According to PBEsol on rescaled r2SCAN geometries, a He interstitial (He_i) in Al2Au (Fm-3m) (under 1 bar of He, if no compound forms) (remark: not checked against measurements) has a log₁₀ c_eq (dissolved He atoms per host atom, T = 100 °C) of -19.9, a log₁₀ c_eq (dissolved He atoms per host atom, T = 400 °C) of -14.0 and a log₁₀ c_eq (dissolved He atoms per host atom, T = 800 °C) of -11.2.